Relaxed structures from a DFT study of the reaction N-H* + B(OiPr)3 → N-B(OiPr)2* + iPrOH (first ligand exchange) on β-Si3N4(0001) with 6.0 NH2 and 6.0 NH per nm²

They can include metastable forms, forms that only their symmetry keeps from distorting, and reference structures, such as a clean host or a free molecule. Many lattices were held, and may come from another functional. Learned potentials proposed many of the starting structures, and made any amorphous part.

A slab (1 B, 9 C, 66 H, 69 N, 3 O and 45 Si atoms), relaxed in r2SCAN+rVV10 with the first 60 atoms held:
193
Lattice="13.1581 0 0 -6.5791 11.3953 0 0 0 27.5" pbc="T T F"
H 10.907 0.976 6
H 6.859 1.361 6
H 1.971 1.461 6
H 4.328 4.775 6
H 0.28 5.159 6
H 8.55 5.26 6
H -2.251 8.573 6
H 6.859 8.958 6
H 1.971 9.058 6
H 4.546 1.866 6.36
H -0.657 2.727 6.36
H 9.268 3.005 6.359
H -2.033 5.664 6.36
H 5.922 6.525 6.36
H 2.69 6.803 6.359
H 4.546 9.463 6.36
H -0.657 10.323 6.36
H -3.89 10.602 6.359
N 8.772 0 7.197
Si 10.487 0.212 7.197
Si 7.731 1.378 7.197
Si 1.52 2.207 7.197
N -0.203 2.392 7.197
N 4.609 2.426 7.197
N 8.752 2.779 7.197
N 2.193 3.798 7.197
Si 3.908 4.011 7.197
Si 1.152 5.177 7.197
Si 8.099 6.006 7.197
N -1.97 6.225 7.197
N 6.376 6.19 7.197
N 2.173 6.577 7.197
N -4.386 7.597 7.197
Si -2.672 7.809 7.197
Si 7.731 8.975 7.197
Si 1.52 9.804 7.197
N -0.203 9.989 7.197
N 4.609 10.023 7.197
N -4.406 10.375 7.197
N 4.386 0 8.649
N 10.985 1.02 8.649
N 1.97 1.372 8.649
N 6.782 1.406 8.649
Si 5.059 1.591 8.649
Si -1.152 2.42 8.649
Si 9.251 3.586 8.649
N -2.193 3.798 8.649
N 4.406 4.818 8.649
N 0.203 5.205 8.649
N 8.549 5.171 8.649
Si -1.52 5.39 8.649
Si 5.427 6.218 8.649
Si 2.672 7.384 8.649
N 4.386 7.597 8.649
N -2.173 8.617 8.649
N 1.97 8.969 8.649
N 6.782 9.003 8.649
Si 5.059 9.188 8.649
Si -1.152 10.017 8.649
Si -3.908 11.183 8.649
Si 10.49 0.204 10.102
Si 7.74 1.391 10.098
Si 1.505 2.208 10.101
N -0.22 2.39 10.095
N 4.616 2.413 10.093
N 8.762 2.793 10.094
N 2.191 3.799 10.129
Si 3.912 3.996 10.099
Si 1.157 5.187 10.1
Si 8.086 6.007 10.102
N -1.964 6.212 10.094
N 6.36 6.191 10.095
N 2.179 6.591 10.094
N -4.385 7.598 10.131
Si -2.664 7.798 10.102
Si 7.739 8.987 10.101
Si 1.507 9.805 10.098
N -0.218 9.983 10.099
N 4.613 10.008 10.102
N -4.397 10.388 10.094
N 2.192 11.393 10.121
N 6.8 1.421 11.543
N 0.21 5.219 11.549
Si -3.903 11.203 11.55
N 4.395 0 11.648
N 10.975 1.011 11.553
N 1.957 1.376 11.551
Si 5.084 1.59 11.555
Si -1.165 2.405 11.558
Si 9.245 3.6 11.559
N 4.405 4.803 11.552
N 8.531 5.175 11.556
Si -1.509 5.385 11.556
Si 5.415 6.201 11.555
Si 2.664 7.392 11.556
N -2.167 8.598 11.559
N 1.954 8.972 11.561
N 6.797 9.008 11.556
Si 5.076 9.18 11.56
Si -1.162 10.002 11.562
N -2.194 3.798 11.651
N 4.383 7.592 11.659
N -0.157 2.403 12.937
N 4.571 2.46 12.93
N 8.741 2.736 12.942
N 6.421 6.214 12.938
N -2.021 6.252 12.94
N 2.164 6.518 12.944
N 4.565 10.062 12.929
N -4.397 10.329 12.929
Si 10.478 0.239 13.028
Si 7.712 1.376 13.02
Si 1.54 2.202 13.017
Si 3.895 4.02 13.013
Si 1.133 5.145 13.011
Si 8.116 6.003 13.02
Si -2.684 7.826 13.023
Si 7.739 8.967 13.01
Si 1.529 9.85 12.991
N -0.163 10 12.96
N 8.773 0.01 13.142
N 2.191 3.795 13.172
N 8.768 7.594 13.178
H 4.183 1.825 13.629
H 9.486 2.688 13.641
H -0.495 3.079 13.625
H -2.455 5.617 13.612
H 2.939 6.41 13.604
H 6.057 6.862 13.634
H -3.64 10.276 13.613
H -0.494 10.707 13.622
H 4.662 9.552 13.799
N 6.728 1.257 14.399
N 2.118 1.379 14.42
N 4.319 4.938 14.414
N 0.116 5.047 14.398
N 8.677 5.181 14.429
H 1.404 8.042 14.414
H 2.906 8.573 14.368
N -2.27 8.738 14.427
N 6.761 8.957 14.44
N 10.9 1.102 14.451
H -0.588 5.761 14.52
N 1.949 8.907 14.477
H 1.831 0.421 14.559
H 11.876 1.329 14.587
H 8.369 4.229 14.58
H 5.3 5.118 14.581
H -1.306 8.99 14.593
H 6.06 1.962 14.662
H 6.347 9.834 14.728
H 7.066 0.66 15.148
H 7.206 8.52 15.237
H 10.496 0.674 15.28
H 2.073 1.912 15.279
H 3.849 4.658 15.265
H 0.592 4.841 15.266
H 8.647 5.721 15.284
H -2.73 8.45 15.281
H 4.71 7.64 15.501
H 0.262 7.37 15.817
B 2.027 9.451 16.084
O 3.409 9.857 16.239
O 1.108 10.568 16.186
C 4.599 7.722 16.586
H 8.512 1.694 16.709
H 5.326 9.719 16.79
H 3.758 7.105 16.903
C 0.546 7.557 16.869
O 1.732 8.32 16.924
H 6.057 1.205 17.01
H 1.694 5.731 17.024
H 5.516 7.326 17.037
H -0.894 9.158 17.018
C 4.394 9.174 17.008
H 9.722 0.565 17.348
C 8.719 0.961 17.497
H -0.016 5.554 17.501
C 0.853 6.22 17.526
C -0.63 8.243 17.547
C 1.103 11.238 17.456
H -1.502 7.579 17.562
C 6.296 0.413 17.726
H -1.058 11.045 17.66
H 1.34 10.5 18.237
H 8.684 1.476 18.463
C 4.141 9.29 18.507
H 1.135 6.38 18.57
H -0.374 8.5 18.58
H 6.262 0.85 18.728
H 3.237 8.745 18.782
H 4.024 10.337 18.799
H 4.987 8.874 19.063

A slab (1 B, 9 C, 66 H, 69 N, 3 O and 45 Si atoms), relaxed in r2SCAN+rVV10 with the first 60 atoms held:
193
Lattice="13.1581 0 0 -6.5791 11.3953 0 0 0 27.5" pbc="T T F"
H 10.907 0.976 6
H 6.859 1.361 6
H 1.971 1.461 6
H 4.328 4.775 6
H 0.28 5.159 6
H 8.55 5.26 6
H -2.251 8.573 6
H 6.859 8.958 6
H 1.971 9.058 6
H 4.546 1.866 6.36
H -0.657 2.727 6.36
H 9.268 3.005 6.359
H -2.033 5.664 6.36
H 5.922 6.525 6.36
H 2.69 6.803 6.359
H 4.546 9.463 6.36
H -0.657 10.323 6.36
H -3.89 10.602 6.359
N 8.772 0 7.197
Si 10.487 0.212 7.197
Si 7.731 1.378 7.197
Si 1.52 2.207 7.197
N -0.203 2.392 7.197
N 4.609 2.426 7.197
N 8.752 2.779 7.197
N 2.193 3.798 7.197
Si 3.908 4.011 7.197
Si 1.152 5.177 7.197
Si 8.099 6.006 7.197
N -1.97 6.225 7.197
N 6.376 6.19 7.197
N 2.173 6.577 7.197
N -4.386 7.597 7.197
Si -2.672 7.809 7.197
Si 7.731 8.975 7.197
Si 1.52 9.804 7.197
N -0.203 9.989 7.197
N 4.609 10.023 7.197
N -4.406 10.375 7.197
N 4.386 0 8.649
N 10.985 1.02 8.649
N 1.97 1.372 8.649
N 6.782 1.406 8.649
Si 5.059 1.591 8.649
Si -1.152 2.42 8.649
Si 9.251 3.586 8.649
N -2.193 3.798 8.649
N 4.406 4.818 8.649
N 0.203 5.205 8.649
N 8.549 5.171 8.649
Si -1.52 5.39 8.649
Si 5.427 6.218 8.649
Si 2.672 7.384 8.649
N 4.386 7.597 8.649
N -2.173 8.617 8.649
N 1.97 8.969 8.649
N 6.782 9.003 8.649
Si 5.059 9.188 8.649
Si -1.152 10.017 8.649
Si -3.908 11.183 8.649
Si 10.491 0.2 10.099
Si 7.74 1.389 10.1
Si 1.506 2.209 10.101
N -0.217 2.393 10.093
N 4.615 2.414 10.094
N 8.761 2.793 10.095
N 2.192 3.8 10.131
Si 3.913 3.998 10.101
Si 1.159 5.189 10.099
Si 8.085 6.007 10.102
N -1.964 6.211 10.094
N 6.359 6.192 10.097
N 2.181 6.591 10.098
N -4.386 7.599 10.135
Si -2.664 7.798 10.102
Si 7.737 8.988 10.099
Si 1.507 9.802 10.106
N -0.218 9.985 10.094
N 4.614 10.007 10.096
N -4.4 10.389 10.093
N 2.193 11.392 10.121
N 10.993 1.002 11.548
N 6.795 1.426 11.548
N 0.213 5.219 11.549
Si -3.905 11.202 11.549
N 4.389 0.003 11.64
N 1.957 1.377 11.553
Si 5.08 1.59 11.554
Si -1.161 2.404 11.555
Si 9.245 3.601 11.558
N 10.965 3.795 11.648
N 4.409 4.8 11.556
N 8.531 5.178 11.557
Si -1.507 5.382 11.553
Si 5.413 6.205 11.557
Si 2.659 7.397 11.565
N -2.167 8.601 11.557
N 1.947 8.969 11.57
N 6.79 9.015 11.554
Si 5.067 9.182 11.558
Si -1.161 10.008 11.555
N 4.38 7.593 11.66
N -0.155 2.402 12.935
N 4.579 2.453 12.941
N 8.742 2.739 12.943
N -2.027 6.247 12.934
N 6.424 6.223 12.938
N -0.163 10.027 12.937
N 4.559 10.052 12.939
N -4.392 10.322 12.93
Si 10.473 0.236 13.012
Si 7.721 1.37 13.014
Si 1.539 2.201 13.018
Si 3.902 4.016 13.018
Si 1.136 5.142 13.011
Si 8.119 6.008 13.022
N 2.168 6.515 12.956
Si -2.678 7.825 13.019
Si 7.734 8.964 12.999
Si 1.534 9.833 13.025
N 8.772 0.013 13.123
N 2.197 3.792 13.18
N -4.387 7.6 13.19
H 4.185 1.819 13.637
H 9.501 2.674 13.625
H -0.497 3.077 13.621
H -2.469 5.612 13.602
H 2.955 6.414 13.604
H 6.061 6.866 13.638
H -3.63 10.268 13.608
H -0.501 10.715 13.613
H 4.17 9.434 13.65
H 1.823 7.989 14.335
N 10.88 1.122 14.431
N 6.754 1.249 14.433
N 2.106 1.375 14.427
N 4.339 4.93 14.42
N 0.095 5.022 14.381
N 8.683 5.182 14.429
N -2.232 8.721 14.429
N 6.74 8.988 14.437
H -0.608 5.739 14.501
H -1.251 8.942 14.545
N 1.975 8.987 14.471
H 6.18 9.837 14.488
H 1.803 0.42 14.561
H 11.856 1.319 14.605
H 8.388 4.224 14.567
H 5.324 5.1 14.576
H 6.119 1.993 14.681
H 10.418 0.728 15.244
H 7.259 0.872 15.227
H 2.036 1.91 15.283
H 3.878 4.639 15.272
H 0.561 4.803 15.25
H 8.645 5.717 15.286
H -2.636 8.371 15.289
H 7.341 8.938 15.256
H 0.693 7.156 15.642
H 5.184 8.407 15.563
B 1.898 9.425 15.831
O 2.202 10.732 16.169
H 6.546 6.532 16.287
H 2.983 6.51 16.398
O 4.699 8.455 16.408
C 0.995 7.294 16.687
H 1.783 5.28 16.889
O 1.471 8.624 16.867
C 2.108 6.318 17.024
H 9.45 1.716 17.105
C 6.119 6.696 17.283
H -0.996 7.842 17.313
H 6.517 8.807 17.337
H 7 1.012 17.385
H 5.275 6.01 17.406
H -0.645 6.107 17.444
C 5.643 8.136 17.426
H 10.731 0.544 17.483
C -0.226 7.11 17.569
C 2.155 11.123 17.554
C 9.718 0.865 17.741
H 0.044 10.705 17.737
C 7.32 0.125 17.941
H 6.881 6.45 18.029
H 2.402 6.44 18.07
H 2.464 10.267 18.163
H 0.042 7.247 18.621
H 9.719 1.201 18.781
C 4.977 8.401 18.759
H 4.679 9.449 18.833
H 4.08 7.784 18.857
H 7.271 0.363 19.008
H 5.654 8.17 19.585

A slab (1 B, 9 C, 66 H, 69 N, 3 O and 45 Si atoms), relaxed in r2SCAN+rVV10 with the first 60 atoms held:
193
Lattice="13.1581 0 0 -6.5791 11.3953 0 0 0 27.5" pbc="T T F"
H 10.907 0.976 6
H 6.859 1.361 6
H 1.971 1.461 6
H 4.328 4.775 6
H 0.28 5.159 6
H 8.55 5.26 6
H -2.251 8.573 6
H 6.859 8.958 6
H 1.971 9.058 6
H 4.546 1.866 6.36
H -0.657 2.727 6.36
H 9.269 3.005 6.359
H -2.033 5.664 6.36
H 5.922 6.525 6.36
H 2.689 6.803 6.359
H 4.546 9.463 6.36
H -0.657 10.323 6.36
H -3.89 10.602 6.359
N 8.772 0 7.197
Si 10.487 0.212 7.197
Si 7.731 1.379 7.197
Si 1.52 2.207 7.197
N -0.203 2.392 7.197
N 4.609 2.426 7.197
N 8.752 2.779 7.197
N 2.193 3.798 7.197
Si 3.908 4.011 7.197
Si 1.152 5.177 7.197
Si 8.099 6.006 7.197
N -1.97 6.225 7.197
N 6.376 6.191 7.197
N 2.173 6.577 7.197
N -4.386 7.597 7.197
Si -2.672 7.809 7.197
Si 7.731 8.975 7.197
Si 1.52 9.804 7.197
N -0.203 9.989 7.197
N 4.609 10.023 7.197
N -4.406 10.375 7.197
N 4.386 0 8.649
N 10.985 1.02 8.649
N 1.97 1.372 8.649
N 6.783 1.406 8.649
Si 5.059 1.591 8.649
Si -1.152 2.42 8.649
Si 9.251 3.586 8.649
N -2.193 3.799 8.649
N 4.406 4.818 8.649
N 0.203 5.205 8.649
N 8.549 5.171 8.649
Si -1.52 5.389 8.649
Si 5.427 6.218 8.649
Si 2.672 7.384 8.649
N 4.386 7.597 8.649
N -2.173 8.617 8.649
N 1.97 8.969 8.649
N 6.782 9.003 8.649
Si 5.059 9.188 8.649
Si -1.152 10.017 8.649
Si -3.908 11.183 8.649
N 8.773 0 10.132
Si 10.494 0.2 10.103
Si 7.739 1.39 10.102
Si 1.506 2.208 10.101
N -0.219 2.391 10.094
N 4.619 2.414 10.095
N 8.76 2.792 10.094
N 2.193 3.799 10.132
Si 3.915 3.998 10.101
Si 1.159 5.189 10.101
Si 8.085 6.006 10.101
N -1.962 6.211 10.094
N 6.36 6.191 10.094
N 2.18 6.591 10.093
N -4.386 7.597 10.132
Si -2.664 7.797 10.101
Si 7.738 8.988 10.101
Si 1.506 9.805 10.101
N -0.219 9.99 10.093
N 4.618 10.01 10.093
N -4.398 10.389 10.094
N 4.388 0.002 11.646
N 10.995 0.999 11.558
N 1.955 1.377 11.554
N 6.798 1.419 11.556
Si 5.079 1.589 11.557
Si -1.162 2.407 11.556
Si 9.245 3.6 11.557
N 10.964 3.797 11.649
N 4.413 4.801 11.555
N 0.214 5.217 11.555
N 8.53 5.174 11.555
Si -1.505 5.384 11.556
Si 5.415 6.208 11.554
Si 2.664 7.402 11.555
N 4.384 7.597 11.645
N -2.166 8.6 11.554
N 1.949 8.974 11.554
N 6.794 9.019 11.555
Si 5.074 9.183 11.554
Si -1.162 10.007 11.555
Si -3.909 11.2 11.554
N -0.15 2.427 12.933
N 4.567 2.455 12.938
N 8.755 2.723 12.941
N -2.019 6.249 12.938
N 6.42 6.225 12.936
N 2.175 6.519 12.933
N -0.158 10.019 12.937
N 4.559 10.041 12.938
N -4.401 10.324 12.936
Si 10.482 0.224 13.024
Si 7.725 1.359 13.022
Si 1.543 2.211 13.016
Si 3.901 4.027 13.018
Si 1.145 5.158 13.016
Si 8.114 6.013 13.013
Si -2.681 7.824 13.014
Si 7.726 8.963 13.014
Si 1.536 9.808 13.018
N 2.198 3.799 13.182
N -4.385 7.6 13.178
N 2.197 11.394 13.186
H 4.151 1.821 13.621
H 9.526 2.661 13.608
H -0.487 3.107 13.617
H -2.447 5.617 13.616
H 2.935 6.471 13.613
H 6.083 6.907 13.617
H 4.121 9.404 13.606
H -3.641 10.274 13.616
H -0.493 10.704 13.616
N 10.948 1.125 14.417
N 6.717 1.275 14.422
N 2.106 1.377 14.423
N 4.34 4.934 14.424
N 0.144 5.089 14.425
N 8.673 5.176 14.418
N -2.242 8.728 14.421
N 6.723 8.9 14.423
N 2.09 8.96 14.408
H 11.934 1.339 14.498
H 8.354 4.224 14.537
H -0.533 5.832 14.544
H 1.768 8.01 14.537
H -1.261 8.942 14.546
H 6.048 9.648 14.522
H 1.789 0.427 14.558
H 6.062 2.03 14.576
H 5.322 5.141 14.555
H 10.565 0.818 15.304
H 7.203 1.022 15.273
H 2.046 1.916 15.277
H 3.911 4.609 15.281
H 0.651 4.91 15.282
H 8.594 5.702 15.279
H -2.659 8.391 15.278
H 7.237 8.75 15.283
H 2.136 9.464 15.284
H 9.38 2.83 15.916
H 3.695 7.786 15.898
H 0.175 9.662 16.344
H 4.656 10.008 16.425
H -0.979 10.977 16.639
H 5.244 7.581 16.71
C 4.221 7.94 16.841
H 7.955 2.407 16.902
H -1.467 2.717 16.935
C 8.958 2.835 16.924
C -0.493 10.105 17.088
C 4.231 9.402 17.236
H 8.883 3.874 17.257
H -1.265 9.369 17.332
O 10.047 0.701 17.395
O 2.852 9.811 17.421
H 3.738 7.347 17.625
B 2.527 11.127 17.609
C 9.864 2.059 17.857
C 11.247 2.673 17.935
O 7.85 0.086 18.002
H -1.97 3.691 18.329
C 0.271 10.497 18.337
H 6.054 9.317 18.379
C 5.015 9.632 18.515
H 11.9 2.085 18.584
H 0.782 9.616 18.745
H 5.012 10.685 18.797
H 9.413 2.011 18.857
H 5.471 0.615 18.993
H 4.583 9.041 19.328
C -0.62 11.117 19.393
H -1.394 10.41 19.703
H 6.54 0.01 20.272

A slab (1 B, 9 C, 66 H, 69 N, 3 O and 45 Si atoms), relaxed in r2SCAN+rVV10 with the first 60 atoms held:
193
Lattice="13.1581 0 0 -6.5791 11.3953 0 0 0 27.5" pbc="T T F"
H 10.907 0.976 6
H 6.859 1.361 6
H 1.971 1.461 6
H 4.328 4.775 6
H 0.28 5.159 6
H 8.55 5.26 6
H -2.251 8.573 6
H 6.859 8.958 6
H 1.971 9.058 6
H 4.546 1.866 6.36
H -0.657 2.727 6.36
H 9.269 3.005 6.359
H -2.033 5.664 6.36
H 5.922 6.525 6.36
H 2.689 6.803 6.359
H 4.546 9.463 6.36
H -0.657 10.323 6.36
H -3.89 10.602 6.359
N 8.772 0 7.197
Si 10.487 0.212 7.197
Si 7.731 1.379 7.197
Si 1.52 2.207 7.197
N -0.203 2.392 7.197
N 4.609 2.426 7.197
N 8.752 2.779 7.197
N 2.193 3.798 7.197
Si 3.908 4.011 7.197
Si 1.152 5.177 7.197
Si 8.099 6.006 7.197
N -1.97 6.225 7.197
N 6.376 6.191 7.197
N 2.173 6.577 7.197
N -4.386 7.597 7.197
Si -2.672 7.809 7.197
Si 7.731 8.975 7.197
Si 1.52 9.804 7.197
N -0.203 9.989 7.197
N 4.609 10.023 7.197
N -4.406 10.375 7.197
N 4.386 0 8.649
N 10.985 1.02 8.649
N 1.97 1.372 8.649
N 6.783 1.406 8.649
Si 5.059 1.591 8.649
Si -1.152 2.42 8.649
Si 9.251 3.586 8.649
N -2.193 3.799 8.649
N 4.406 4.818 8.649
N 0.203 5.205 8.649
N 8.549 5.171 8.649
Si -1.52 5.389 8.649
Si 5.427 6.218 8.649
Si 2.672 7.384 8.649
N 4.386 7.597 8.649
N -2.173 8.617 8.649
N 1.97 8.969 8.649
N 6.782 9.003 8.649
Si 5.059 9.188 8.649
Si -1.152 10.017 8.649
Si -3.908 11.183 8.649
N 8.773 0 10.133
Si 10.494 0.2 10.102
Si 7.739 1.39 10.103
Si 1.506 2.208 10.101
N -0.218 2.392 10.093
N 4.62 2.413 10.095
N 8.76 2.793 10.095
N 2.194 3.798 10.133
Si 3.915 3.998 10.102
Si 1.159 5.189 10.101
Si 8.085 6.006 10.101
N -1.962 6.211 10.094
N 6.36 6.191 10.094
N 2.18 6.59 10.093
N -4.386 7.597 10.133
Si -2.664 7.797 10.101
Si 7.739 8.988 10.101
Si 1.506 9.805 10.1
N -0.219 9.991 10.093
N 4.618 10.009 10.093
N -4.398 10.389 10.094
N 4.388 0.002 11.646
N 10.996 0.999 11.556
N 1.954 1.376 11.554
N 6.798 1.42 11.56
Si 5.079 1.589 11.558
Si -1.162 2.408 11.554
Si 9.245 3.601 11.557
N 10.964 3.797 11.647
N 4.414 4.8 11.556
N 0.215 5.217 11.555
N 8.53 5.174 11.556
Si -1.505 5.384 11.555
Si 5.415 6.207 11.555
Si 2.665 7.402 11.554
N 4.384 7.596 11.645
N -2.165 8.6 11.555
N 1.949 8.974 11.553
N 6.795 9.019 11.555
Si 5.074 9.182 11.554
Si -1.161 10.007 11.554
Si -3.909 11.2 11.554
N -0.15 2.432 12.93
N 4.566 2.453 12.941
N 8.758 2.724 12.941
N -2.018 6.249 12.937
N 6.421 6.226 12.936
N 2.175 6.518 12.932
N -0.157 10.022 12.935
N 4.557 10.039 12.936
N -4.399 10.323 12.937
Si 10.483 0.224 13.022
Si 7.728 1.361 13.024
Si 1.542 2.211 13.016
Si 3.901 4.026 13.019
Si 1.146 5.158 13.015
Si 8.115 6.012 13.014
Si -2.679 7.823 13.016
Si 7.727 8.963 13.014
Si 1.537 9.809 13.017
N 8.778 0 13.186
N 2.198 3.799 13.184
N -4.384 7.6 13.18
H 4.147 1.819 13.623
H 9.529 2.663 13.609
H -0.488 3.114 13.61
H -2.444 5.616 13.616
H 2.934 6.471 13.614
H 6.085 6.908 13.617
H 4.113 9.404 13.602
H -3.638 10.273 13.616
H -0.493 10.705 13.616
N 10.96 1.124 14.41
N 6.727 1.284 14.432
N 2.097 1.375 14.424
N 4.34 4.934 14.424
N 0.142 5.088 14.423
N 8.673 5.177 14.421
N -2.233 8.723 14.423
N 6.722 8.901 14.421
N 2.093 8.959 14.404
H 1.785 0.421 14.548
H 11.946 1.342 14.475
H 8.357 4.224 14.544
H 1.768 8.01 14.529
H -1.25 8.929 14.546
H 6.04 9.644 14.514
H 6.062 2.035 14.569
H 5.322 5.143 14.553
H -0.53 5.834 14.551
H 10.595 0.81 15.302
H 7.229 1.073 15.287
H 2.02 1.907 15.281
H 3.914 4.609 15.282
H 0.639 4.883 15.28
H 8.592 5.707 15.279
H -2.649 8.383 15.281
H 7.231 8.755 15.284
H 2.117 9.467 15.279
H 3.808 7.865 15.798
H 9.629 2.907 15.93
H -0.499 10.55 16.27
H 4.768 10.03 16.512
H 5.272 7.57 16.735
C 4.251 7.958 16.79
H 0.447 9.147 16.822
H 8.165 2.505 16.868
C 9.183 2.893 16.928
H -1.252 2.619 16.967
C -0.277 9.907 17.126
H 9.139 3.923 17.295
C 4.269 9.397 17.257
O 10.159 0.697 17.388
H -1.203 9.403 17.418
O 2.89 9.836 17.367
H 3.684 7.345 17.498
B 2.593 11.159 17.561
O 7.919 0.179 17.899
C 10.036 2.057 17.861
C 11.449 2.597 17.961
C 0.247 10.721 18.295
H -1.717 3.615 18.358
H 5.998 9.214 18.529
H 6.049 0.038 18.598
H -1.097 1.971 18.615
C 4.958 9.546 18.601
H 9.571 2.021 18.855
H 4.953 10.585 18.935
H 1.352 9.109 19.218
H 4.453 8.928 19.35
C 0.62 9.87 19.495
H -0.27 9.371 19.886
H 1.039 10.492 20.29

A slab (1 B, 9 C, 66 H, 69 N, 3 O and 45 Si atoms), relaxed in r2SCAN+rVV10 with the first 60 atoms held:
193
Lattice="13.1581 0 0 -6.5791 11.3953 0 0 0 27.5" pbc="T T F"
H 10.907 0.976 6
H 6.859 1.361 6
H 1.971 1.461 6
H 4.328 4.775 6
H 0.28 5.159 6
H 8.55 5.26 6
H -2.251 8.573 6
H 6.859 8.958 6
H 1.971 9.058 6
H 4.546 1.866 6.36
H -0.657 2.727 6.36
H 9.269 3.005 6.359
H -2.033 5.664 6.36
H 5.922 6.525 6.36
H 2.689 6.803 6.359
H 4.546 9.463 6.36
H -0.657 10.323 6.36
H -3.89 10.602 6.359
N 8.772 0 7.197
Si 10.487 0.212 7.197
Si 7.731 1.379 7.197
Si 1.52 2.207 7.197
N -0.203 2.392 7.197
N 4.609 2.426 7.197
N 8.752 2.779 7.197
N 2.193 3.798 7.197
Si 3.908 4.011 7.197
Si 1.152 5.177 7.197
Si 8.099 6.006 7.197
N -1.97 6.225 7.197
N 6.376 6.191 7.197
N 2.173 6.577 7.197
N -4.386 7.597 7.197
Si -2.672 7.809 7.197
Si 7.731 8.975 7.197
Si 1.52 9.804 7.197
N -0.203 9.989 7.197
N 4.609 10.023 7.197
N -4.406 10.375 7.197
N 4.386 0 8.649
N 10.985 1.02 8.649
N 1.97 1.372 8.649
N 6.783 1.406 8.649
Si 5.059 1.591 8.649
Si -1.152 2.42 8.649
Si 9.251 3.586 8.649
N -2.193 3.799 8.649
N 4.406 4.818 8.649
N 0.203 5.205 8.649
N 8.549 5.171 8.649
Si -1.52 5.389 8.649
Si 5.427 6.218 8.649
Si 2.672 7.384 8.649
N 4.386 7.597 8.649
N -2.173 8.617 8.649
N 1.97 8.969 8.649
N 6.782 9.003 8.649
Si 5.059 9.188 8.649
Si -1.152 10.017 8.649
Si -3.908 11.183 8.649
N 8.773 0 10.133
Si 10.494 0.201 10.102
Si 7.739 1.39 10.101
Si 1.505 2.207 10.102
N -0.219 2.392 10.095
N 4.618 2.413 10.094
N 8.76 2.792 10.094
N 2.193 3.798 10.134
Si 3.914 3.998 10.101
Si 1.159 5.189 10.102
Si 8.085 6.007 10.101
N -1.962 6.211 10.093
N 6.36 6.191 10.094
N 2.182 6.59 10.093
N -4.386 7.597 10.132
Si -2.665 7.796 10.101
Si 7.738 8.988 10.102
Si 1.506 9.804 10.1
N -0.219 9.989 10.092
N 4.619 10.011 10.094
N -4.399 10.389 10.094
N 4.385 -0.001 11.643
N 10.992 1.002 11.557
N 1.949 1.374 11.557
N 6.795 1.42 11.555
Si 5.076 1.584 11.554
Si -1.163 2.41 11.557
Si 9.245 3.602 11.556
N -2.194 3.799 11.647
N 4.415 4.799 11.555
N 0.216 5.219 11.556
N 8.528 5.174 11.556
Si -1.504 5.385 11.554
Si 5.416 6.207 11.555
Si 2.669 7.4 11.554
N 4.387 7.598 11.646
N -2.167 8.599 11.553
N 1.95 8.971 11.553
N 6.796 9.02 11.557
Si 5.076 9.185 11.556
Si -1.164 10.006 11.552
Si -3.912 11.198 11.555
N -0.158 2.425 12.94
N 4.562 2.444 12.937
N 8.753 2.725 12.938
N -2.027 6.248 12.933
N 6.42 6.223 12.938
N 2.189 6.512 12.932
N -0.158 10.024 12.931
N 4.559 10.048 12.938
N -4.4 10.321 12.939
Si 10.476 0.227 13.019
Si 7.723 1.362 13.018
Si 1.536 2.207 13.02
Si 3.9 4.018 13.014
Si 1.149 5.156 13.018
Si 8.114 6.01 13.017
Si -2.682 7.825 13.016
Si 7.725 8.962 13.02
Si 1.534 9.809 13.013
N 8.772 0 13.183
N 2.197 3.794 13.181
N -4.386 7.598 13.184
H 4.134 1.811 13.614
H 9.513 2.675 13.619
H -0.489 3.114 13.619
H -2.462 5.611 13.603
H 2.952 6.459 13.609
H 6.086 6.912 13.615
H 4.121 9.412 13.607
H -3.639 10.272 13.618
H -0.499 10.7 13.616
N 10.916 1.132 14.425
N 6.722 1.288 14.426
N 2.1 1.374 14.427
N 4.352 4.912 14.425
N 0.138 5.111 14.415
N 8.673 5.174 14.421
N -2.225 8.729 14.417
N 6.719 8.891 14.424
N 2.088 8.954 14.399
H 11.897 1.351 14.546
H 5.337 5.123 14.527
H -0.534 5.867 14.471
H 1.79 7.992 14.497
H -1.235 8.907 14.532
H 6.043 9.633 14.547
H 1.79 0.419 14.552
H 6.046 2.027 14.563
H 8.366 4.22 14.557
H 10.501 0.795 15.284
H 7.214 1.062 15.281
H 2.012 1.907 15.283
H 3.963 4.539 15.282
H 0.626 5.026 15.299
H 8.631 5.71 15.278
H -2.621 8.378 15.28
H 7.21 8.688 15.285
H 2.044 9.433 15.288
H 4.038 8.097 15.759
H -2.118 6.001 16.001
H 2.593 6.178 16.348
H -1.487 10.589 16.328
H 4.99 6.846 16.561
C 4.186 7.572 16.704
H 0.848 10.113 17.012
C -2.244 6.182 17.07
C 2.919 6.867 17.139
H -2.408 7.247 17.245
O 1.896 7.876 17.298
H -3.13 5.629 17.4
O 0.205 6.227 17.364
B 0.575 7.543 17.419
C -1.174 10.755 17.361
H 5.637 0.422 17.481
H 4.493 8.291 17.471
O -0.357 8.531 17.585
H -0.937 4.612 17.682
C 0.032 9.912 17.72
C -1.039 5.69 17.851
H -2.01 10.511 18.024
H 3.905 5.358 18.318
C 3.114 6.105 18.438
H 2.198 5.594 18.737
C 0.522 10.163 19.133
H 3.415 6.795 19.232
C -1.168 5.948 19.342
H 0.826 11.206 19.256
H 1.378 9.525 19.361
H -1.283 7.018 19.533
H -2.044 5.431 19.744
H -0.279 9.952 19.849
H -0.283 5.589 19.873
